Task: estimate the r²SCAN+rVV10 result for a surface O atom (bonded to 3 Hf, and to Zr of the adsorbate; 0.5 Å below the adsorbate-free surface's top heavy atom; one of 2 alike) beside the adsorbed product of the step Zr(NMe2)4 → Zr(NMe2)3* + NMe2* on bare (-111) surface of monoclinic HfO<sub>2</sub> (adsorbed at a surface density of 0.76 × 10¹⁴ per cm²) (remark: the product may have lower forms).
Answer: d<sub>min</sub>(O–Hf) 2.24 Å, longest O–Hf bond 2.36 Å and r(O_surf–Zr_ads) 2.31 Å